With DD-r2SCAN, we obtain for C on O's site next to F on O's site in alpha-quartz SiO2 (space group P3221) (net spin 1 μB at charge +2 and 0 μB at charge +1, in a metastable form at charge +1) (remark: one charge is never the lowest (negative U); a lower electronic state was found; the pair isn't bound at some charges; such values missed their lab check) a vertical emission energy if radiative (electron capture at charge +2) of 3.65 eV, a vertical photoionization energy (electron release from charge +1) of 8.55 eV, a vertical emission energy if radiative (hole capture at charge +1) of 2.04 eV and a vertical photoionization energy (hole release from charge +2) of 6.93 eV.
With RPBE//rev-vdW-DF2, we obtain for the reaction CHCHCHCHCH* → CHCHCHCHC* + H* on Al/Ru-terminated RuAl(110) (remark: not checked against measurements) a reaction energy (each species adsorbed separately) of -0.76 eV.
Calculations on the N_O substitutional defect near the SiO2/GaN interface, polar-face model (GaN(0001)/a-SiO2, Ga face, interface 1, 2.3 Å into a-SiO2, site coordinated by 2 Si) with r2SCAN (remark: one site in one model; one charge is only metastable; the same calculation in HSE06 missed its lab check) yield a transition level above valence band of GaN (+1/0) of -0.21 eV.
Calculations on an In atom (bonded to 4 O and 1 H; to 4 O without the defect; 1.87 Å from the defect) at an O vacancy holding one H (charge -1; as H on metal; the missing O was bonded to 2 In and 1 Zn; nearest metals In at 1.7 Å, Zn at 1.8 Å, In at 2.6 Å, Zn at 2.8 Å and In at 3.0 Å) in amorphous In-Zn oxide (In:Zn = 1:5) with r2SCAN (remark: such values missed their lab check, which had only other elements; a learned potential made the glass; it may ionize in a larger cell; metals trap two of the electrons, and in HSE06 such forms are almost never as stable as charge +1) yield a quadrupole coupling C_Q of ¹¹⁵In of 185 MHz and a field-gradient asymmetry η of 0.23.
With optB88-vdW//rev-vdW-DF2, we obtain for the reaction Al(CH3)* → Al* + CH3* on Al-terminated Al3Ti(110) precovered with 10.7 C per nm² (1.4 nm² surface supercell) (remark: the same calculation in rev-vdW-DF2 missed its lab check on clean surfaces' barriers; the surface itself rearranges; the layer rearranges into a lower form than its reference; the layer has a lower arrangement that the search missed; the saddle has no imaginary mode on a rigid slab; may include a further rebuilding of the surface) a reverse activation barrier from the separately adsorbed products of 0.59 eV.
With RPBE, we obtain for H diffusion along the Σ13 (320)[001] symmetric tilt grain boundary in fcc Cu (remark: the same calculation in r2SCAN missed its lab check) an energy of the substitutional H above the most stable state of H there of 0.18 eV and an energy of the interstitial H above the most stable state of H there of 0.00 eV.
Calculations on the reaction N2H4* → 2 NH2* on Rh(111) precovered with 1.3 hfac per nm² (1.57 nm² cell, hfac: hexafluoroacetylacetonate) with harmonic transition-state theory on r2SCAN+rVV10//rev-vdW-DF2 (remark: the same calculation in rev-vdW-DF2 missed its lab check on clean surfaces' barriers; the slab's lower magnetic state isn't used) yield a log10 of the forward rate constant in s⁻¹ (200 °C) of 7.4, a log10 of the forward rate constant in s⁻¹ (300 °C) of 8.5, a log10 of the forward rate constant in s⁻¹ (400 °C) of 9.3 and a log10 of the backward rate constant in s⁻¹ (300 °C, per site at unit coverages) of -3.2.
Calculations on a C atom (bonded to 2 O and C, and to Ge of the surface) of intact adsorbed CF3COOH on clean Ge(100)-p(2×2) surface with asymmetric dimers (at a coverage of 0.78/nm²) with r2SCAN ΔSCF on r2SCAN+rVV10 geometries (remark: not checked against measurements) yield a core-level C 1s binding-energy shift (relative to C bonded to 2 O and C in gaseous CF3COOH) of -4.85 eV, an initial-state part of the C 1s shift (relative to C bonded to 2 O and C in gaseous CF3COOH) of -1.27 eV and a final-state (screening) part of the C 1s shift (relative to C bonded to 2 O and C in gaseous CF3COOH) of -3.58 eV.
Calculations on gaseous ZrCp2Me (name: bis(cyclopentadienyl)(methyl)zirconium) with G0W0@ωB97X-D3(BJ)//ωB97X-D3(BJ) (remark: not checked against measurements) yield a binding energy of occupied level 7 (counted from the highest, with levels of like energy grouped) of 13.0 eV, a binding energy of occupied level 8 (counted from the highest, with levels of like energy grouped) of 13.6 eV, a binding energy of occupied level 9 (counted from the highest, with levels of like energy grouped) of 13.8 eV, a binding energy of occupied level 10 (counted from the highest, with levels of like energy grouped) of 17.5 eV, a binding energy of occupied level 11 (counted from the highest, with levels of like energy grouped) of 18.0 eV and a binding energy of occupied level 12 (counted from the highest, with levels of like energy grouped) of 20.4 eV.
Calculations on an O atom (bonded to 3 In and 1 Zn; 2.86 Å from the defect) at an O vacancy with one H 3.6 Å away (charge -1; as H on metal; the missing O was bonded to 3 In and 1 Zn; the metals nearest to the vacant site are In at 1.7 Å, In at 2.0 Å, In at 2.3 Å, In at 3.5 Å and In at 3.9 Å) in amorphous In-Ga-Zn oxide (In:Ga:Zn = 10:1:1) with r2SCAN (remark: not checked against measurements; a learned potential made the glass; it may ionize in a larger cell; metals trap two of the electrons, and in HSE06 such forms are almost never as stable as charge +1; without the cell's charged background, about 0.2 eV higher per unit of positive charge; with the core hole its sign may differ) yield an initial-state O 1s binding-energy shift (relative to its element's mean in the defect-free film) of -0.13 eV and an initial-state O 1s binding-energy shift (relative to the same atom without the defect) of 0.08 eV.
With r2SCAN on r2SCAN+rVV10 geometries, we obtain for the adsorbed product of the step O-H* + Hf(NEtMe)4 → O-Hf(NEtMe)3* + HNEtMe on α-Al2O3 (0001) (hydroxylated, bridging OH: 15.3 nm⁻²) (at a coverage of 0.73/nm²) (remark: the product may have lower forms) a shift of the vacuum level by the adsorbate (relative to the adsorbate-free surface) of 0.49 eV.
With transition-state theory on HSE06-D3(BJ)//r2SCAN+rVV10, we obtain for the reaction Si2H6(g) → SiH3* + SiH3* (dissociative adsorption; SiH3 goes to the Ga atom and SiH3 to the As atom) at two top atoms that face each other across a trough (bare Ga and bare As) on clean (110)-oriented GaAs surface (surface cell area 1.35 nm²) (remark: r2SCAN+rVV10 missed its lab check on barriers) a log10 of the rate of crossing the barrier in s⁻¹ (from the gas at 1 Torr, per free site, 400 °C) of -4.2, a log10 of the rate of crossing the barrier in s⁻¹ (from the gas at 1 Torr, per free site, 550 °C) of -3.2, a log10 of the rate of crossing the barrier in s⁻¹ (from the gas at 1 Torr, per free site, 700 °C) of -2.4, a log10 of the rate constant of crossing the barrier in s⁻¹ (from the adsorbed state, 400 °C) of 0.8, a log10 of the rate constant of crossing the barrier in s⁻¹ (from the adsorbed state, 550 °C) of 2.8 and a log10 of the rate constant of crossing the barrier in s⁻¹ (from the adsorbed state, 700 °C) of 4.3.